Calculated properties

## tetragonal In2GeSe in #122
r²SCAN+rVV10 results
BTE-calculated LTC along the a axis at 300 K using r2SCAN: 6.50 W/m·K
lattice thermal cond. κ_latt ∥ b (T = 300 K, r2SCAN, Boltzmann eq.): 6.50 W/m·K
r2SCAN BTE lattice thermal conductivity along c at 300 K: 6.15 W/m·K
phonon mean free path at 50% cumulative lattice thermal conductivity at 300 K (BTE, r2SCAN): 118.8 nm
isotropic average of the lattice thermal conductivity tensor at 300 K without isotopic disorder (phonon Boltzmann equation, r2SCAN meta-GGA): 6.44 W/m·K
four-phonon contribution to the total scattering rate of heat-carrying phonons at 300 K (BTE, r2SCAN): 19.0 %